crystal	symmetry	functional	result
Nb<sub>2</sub>Rh<sub>2</sub>InSb	I-42d, #122	DFT-r2SCAN	largest longitudinal e 1.00 C/m²; largest longitudinal d 7.2 pC/N; largest shear d 12.6 pC/N; size of hydrostatic d 0.0 pC/N; largest longitudinal g 23.9 mV m/N; largest thickness coupling k2 1.3 %
NdP<sub>3</sub>O<sub>9</sub>·3H<sub>2</sub>O	P-6, #174	DFT-r2SCAN	largest longitudinal e 0.20 C/m²; largest longitudinal d 3.3 pC/N; largest shear d 6.7 pC/N; size of hydrostatic d 0.0 pC/N; largest longitudinal g 56.6 mV m/N; largest thickness coupling k2 1.0 %
wurtzite-stannite Cu<sub>2</sub>HgGeS<sub>4</sub>	-	DFT-r2SCAN	largest longitudinal e 0.37 C/m²; largest longitudinal d 4.2 pC/N; largest shear d 10.2 pC/N; size of hydrostatic d 1.0 pC/N; largest longitudinal g 33.0 mV m/N; largest thickness coupling k2 0.8 %
perovskite LaWN<sub>3</sub>	-	DFT-r2SCAN	largest longitudinal e 7.50 C/m²; largest longitudinal d 169 pC/N; largest shear d 343 pC/N; size of hydrostatic d 17.3 pC/N; largest longitudinal g 85.1 mV m/N; largest thickness coupling k2 32.6 %
Ca4As2S	I-42d	DFT-r2SCAN	largest longitudinal e 0.38 C/m²; largest longitudinal d 7.9 pC/N; largest shear d 24.5 pC/N; size of hydrostatic d 0.0 pC/N; largest longitudinal g 44.9 mV m/N; largest thickness coupling k2 1.1 %
Tb<sub>3</sub>ReO<sub>7</sub>	Amm2, #38	r²SCAN and HSE06	largest longitudinal e 1.73 C/m²; largest longitudinal d 13.7 pC/N; largest shear d 13.8 pC/N; size of hydrostatic d 8.5 pC/N; largest longitudinal g 69.2 mV m/N; largest thickness coupling k2 9.7 %
SrCa<sub>3</sub>Si<sub>2</sub>	Pmc2<sub>1</sub>, #26	DFT-r2SCAN	largest longitudinal e 0.34 C/m²; largest longitudinal d 6.4 pC/N; largest shear d 11.0 pC/N; size of hydrostatic d 1.4 pC/N; largest longitudinal g 27.0 mV m/N; largest thickness coupling k2 0.6 %
Zn<sub>2</sub>TeS	Cm, #8	DFT-r2SCAN	largest longitudinal e 0.07 C/m²; largest longitudinal d 0.7 pC/N; largest shear d 1.0 pC/N; size of hydrostatic d 0.7 pC/N; largest longitudinal g 7.8 mV m/N; largest thickness coupling k2 0.1 %
SnGe<sub>3</sub>S<sub>4</sub>	Pm, #6	r²SCAN+rVV10 and r²SCAN	largest longitudinal e 0.47 C/m²; largest longitudinal d 10.8 pC/N; largest shear d 14.8 pC/N; size of hydrostatic d 12.5 pC/N; largest longitudinal g 61.8 mV m/N; largest thickness coupling k2 2.4 %
KCu2VS4	Ama2	DFT-r2SCAN	largest longitudinal e 0.42 C/m²; size of hydrostatic d 2.8 pC/N; largest longitudinal g 185 mV m/N
AgC<sub>2</sub>N<sub>3</sub>	P3<sub>1</sub>21, #152	r²SCAN+rVV10 and r²SCAN	largest longitudinal e 0.03 C/m²; size of hydrostatic d 0.0 pC/N; largest thickness coupling k2 0.0 %; largest shear thickness coupling k2 0.4 %; largest clamped film e31f 0.05 C/m²; largest harvesting figure 0.1 GPa
beta-GaO(OH)	-	DFT-r2SCAN	largest longitudinal e 2.01 C/m²; largest longitudinal d 7.9 pC/N; largest shear d 9.8 pC/N; size of hydrostatic d 8.5 pC/N; largest longitudinal g 60.8 mV m/N; largest thickness coupling k2 11.4 %
SrAg<sub>2</sub>SiSe<sub>3</sub>S	P1, #1	r²SCAN+rVV10 and r²SCAN	largest longitudinal e 0.41 C/m²; largest longitudinal d 11.2 pC/N; largest shear d 15.4 pC/N; size of hydrostatic d 3.0 pC/N; largest longitudinal g 82.4 mV m/N; largest thickness coupling k2 1.7 %
Al<sub>2</sub>SbP	I-42d, #122	r²SCAN+rVV10 and r²SCAN	largest longitudinal e 0.05 C/m²; largest longitudinal d 0.5 pC/N; largest shear d 0.9 pC/N; size of hydrostatic d 0.0 pC/N; largest longitudinal g 5.1 mV m/N; largest thickness coupling k2 0.0 %
Ca3GeSe4	Pmm2	r²SCAN+rVV10 and r²SCAN	largest longitudinal e 1.23 C/m²; largest longitudinal d 12.6 pC/N; largest shear d 32.7 pC/N; size of hydrostatic d 3.9 pC/N; largest longitudinal g 46.8 mV m/N; largest thickness coupling k2 4.0 %
Y<sub>2</sub>CrVO<sub>8</sub>	F222, #22	r²SCAN+U and HSE06	largest longitudinal e 0.24 C/m²; largest longitudinal d 1.5 pC/N; largest shear d 6.5 pC/N; size of hydrostatic d 0.0 pC/N; largest longitudinal g 13.7 mV m/N; largest thickness coupling k2 0.2 %
In<sub>2</sub>Te<sub>5</sub>(I)	-	r²SCAN+rVV10 and r²SCAN	largest longitudinal e 2.33 C/m²; largest longitudinal d 82.9 pC/N; largest shear d 142 pC/N; size of hydrostatic d 24.7 pC/N; largest longitudinal g 110 mV m/N; largest thickness coupling k2 17.2 %
SD-Li<sub>2</sub>PO<sub>2</sub>N	-	DFT-r2SCAN	largest longitudinal e 0.90 C/m²; largest longitudinal d 5.0 pC/N; largest shear d 6.6 pC/N; size of hydrostatic d 0.4 pC/N; largest longitudinal g 66.6 mV m/N; largest thickness coupling k2 4.9 %
LaGaSe<sub>2</sub>	Cm, #8	r²SCAN+rVV10 and r²SCAN	largest longitudinal e 0.40 C/m²; largest longitudinal d 4.1 pC/N; largest shear d 8.4 pC/N; size of hydrostatic d 0.8 pC/N; largest longitudinal g 26.4 mV m/N; largest thickness coupling k2 0.7 %
Ba2In2O5	I-42m	DFT-r2SCAN	largest longitudinal e 1.07 C/m²; largest longitudinal d 14.0 pC/N; largest shear d 24.8 pC/N; size of hydrostatic d 0.0 pC/N; largest longitudinal g 84.8 mV m/N; largest thickness coupling k2 5.1 %
Gd<sub>3</sub>MnGaS<sub>7</sub>	P6<sub>3</sub>, #173	r²SCAN and HSE06	largest longitudinal e 1.26 C/m²; largest longitudinal d 19.0 pC/N; largest shear d 19.3 pC/N; size of hydrostatic d 7.7 pC/N; largest longitudinal g 107 mV m/N; largest thickness coupling k2 10.0 %
Zn<sub>4</sub>CoO<sub>5</sub>	P3m1, #156	r²SCAN+U and PBEsol+U	largest longitudinal e 1.20 C/m²; largest longitudinal d 11.4 pC/N; largest shear d 16.3 pC/N; size of hydrostatic d 0.1 pC/N; largest longitudinal g 103 mV m/N; largest thickness coupling k2 6.8 %
Ag<sub>2</sub>SiS<sub>3</sub>	Cmc2<sub>1</sub>, #36	DFT-r2SCAN	largest longitudinal e 0.25 C/m²; largest longitudinal d 7.8 pC/N; largest shear d 21.3 pC/N; size of hydrostatic d 2.4 pC/N; largest longitudinal g 94.3 mV m/N; largest thickness coupling k2 1.1 %
cubic NaClO<sub>3</sub>	-	DFT-r2SCAN	largest longitudinal e 0.01 C/m²; largest longitudinal d 0.2 pC/N; largest shear d 0.4 pC/N; size of hydrostatic d 0.0 pC/N; largest longitudinal g 5.0 mV m/N; largest thickness coupling k2 0.0 %